Computed values

PET-OMat-S (machine-learned potential) gives Pt2InSb (space group P21/m) a lowest optical phonon at the zone centre (negative if imaginary) of 40.83 cm⁻¹.
PBEsol gives BiInS3 (space group R3c) an elastic constant C13 of 42.86 GPa, an elastic constant C33 of 72.94 GPa, an elastic constant C44 of 16.28 GPa, a Poisson's ratio (Hill average) of 0.379, a longitudinal speed of sound in a polycrystal of 3.778 km/s and a transverse speed of sound in a polycrystal of 1.667 km/s.